First-principles data

low-density amorphous structure of InGaZnO4 at 5.24 grams per cubic centimetre, Zn atom (bonded to 4 O; to 5 O without the defect; 2.46 Å from the defect) at an O vacancy (charge 0; the missing O was bonded to 1 In, 1 Ga and 2 Zn; nearest metals Ga at 1.5 Å, In at 1.9 Å, Zn at 2.4 Å, Zn at 2.5 Å and Zn at 3.6 Å); r2SCAN (remark: such values missed their lab check; a learned potential made the glass); zinc-67 quadrupolar coupling C_Q: -7.9 MHz; quadrupolar asymmetry: 0.77